- hexagonal α-Al2S3, +2% (0001) biaxial strain: HSE06@PBE calculated lowest direct bandgap 4.292 eV; vs observed: unstrained Al2S3 (P61): band gap = 4.1 eV
- monoclinic LaO7Si2Y (#5): HSE06@PBE calculated lowest direct bandgap 6.754 eV